Calculated properties

A surface Si atom (bonded to 3 Si, and to C of the adsorbate; 0.3 Å below the adsorbate-free surface's top heavy atom; one of 2 alike) beside reacted Pt(MeCp)Me3 (split into C8H13Pt (on Si) and CH3 (on Si)) on unpassivated silicon (100) in the p(2×2) tilted-dimer structure (coverage 0.85 per nm²) was studied in HSE06 ΔSCF on r2SCAN+rVV10 geometries (remark: its lab check passed, but had no case like this; other products may be lower), where its binding energy Eb of the silicon 2p3/2 level with respect to the vacuum level of the surface without adsorbates (calibrated to one measured line) equals 104.53 eV and its silicon 2p3/2 core-electron binding energy shift (ΔCEBE) from the same level in the substrate equals 0.24 eV.